[DFT (PBE)] ordered PbHf₀.₅Ti₀.₅O₃ (space group P4mm): vL (polycrystal) = 4.254 km/s, shear sound speed (polycrystalline) = 2.240 km/s, Debye temperature derived from elastic moduli = 310.2 K
[rigid-ion Morse (force field)] Zn₂MgO₃ (space group Cm), ordering with Cm symmetry, 39% of pairs unlike: energy measured from that of the Cm ordering with an unlike-pair fraction of 44% = 0.298 meV per atom
[GW (G0W0@PBE)] BiLi₃ (space group P6₃/mmc), uniaxial strain ε = +0.8% along [11-20]: theoretical Eg = 0.79 eV [experiment: unstrained BiLi3 (Fm-3m): band gap 0.7 eV (thermal gap)]
[DFT (PBE)] VAlC₂ (space group P3m1), biaxial ε∥ = +1%, (0001) plane: strain component in the direction normal to (0001) = -0.954 %